Computed values

Calculations on Ta$_{2}$NbMo$_{3}$Co$_{15}$Pt$_{3}$ [P1, No. 1] with DFT-r2SCAN (remark: doubtful) yield a ΔH$_{mix}$ relative to TaMoCo$_{5}$Pt (P1) and NbMoCo$_{5}$Pt (P1) of 0.223 meV atom⁻¹.